Computed values

Q: What does SCAN+rVV10 give for tetragonal Pb4Zr3O10 (space group I4/mmm) (remark: doubtful: it includes the strain energy of another functional's geometry)?
A: The formation energy is -2.52 eV/atom.

Task: estimate the PBEsol+SOC result for tetragonal MnFePd2 (space group I4/mmm) (remark: not the ground state).
Answer: density of states within about 0.2 eV of the Fermi level 1.093 states/eV per atom, largest spin moment on one atom 3.793 μB and largest orbital moment on one atom, in size 0.084 μB

Q: What does DFT-r2SCAN give for MgAg2SiTeSe3 (space group Cc)?
A: The density is 4.888 g/cm³, the mean distance to the nearest neighbour is 2.459 Å, the lattice constant a is 11.49 Å, the lattice constant b is 8.467 Å, the lattice constant c is 8.836 Å and the β of the conventional cell is 90.26 °.

Task: estimate the HSEsol result for Na2ZnBr4 (space group Cmmm) (+2% biaxial strain in the (001) plane, other dimensions held).
Answer: theoretical smallest direct gap 4.344 eV

Q: What does HSE06+D3 give for β-gallium(II) sulfide (space group P6_3/mmc) (sheared by +6.75% between the [11-20] and [1-100] axes)?
A: The electron effective mass is 0.48 m_e.

Q: What does optPBE-vdW give for C2N2O (space group Cmce)?
A: The median energy of the optical transitions is 8.236 eV.

Task: estimate the WC result for tetragonal Cs2RhF5 (space group P4/mmm) (remark: doubtful).
Answer: density of states within about 0.2 eV of the Fermi level 0.860 states/eV per atom and spin polarisation near the Fermi level -13.13 %

Q: What does DFT-PBEsol give for tetragonal TiCo5Al4 (space group P4/mmm) (+1% [110] uniaxial strain)?
A: The mean transverse strain is -0.219 %.